DFT results

compound & system & method & remark & result \\
\hline
gas-phase dissociative ionization e⁻ + SnMe3(OAc) → SnMe3⁺ + OAc + 2 e⁻ & - & PBE0-D3(BJ)//ωB97X-D3(BJ) & not checked against measurements & thermochemical threshold energy at 0 K 10.22 eV \\
gaseous SnF4(NH3) & name: amminetetrafluorotin & ωB97X-D3(BJ) & - & shortest Sn-F distance (center to ligand) 1.896 Å; longest Sn-F distance (center to ligand) 1.911 Å; Sn-N distance 2.257 Å; smallest F-Sn-F angle 98 degrees; largest F-Sn-F angle 118 degrees; smallest F-Sn-N angle 82 degrees \\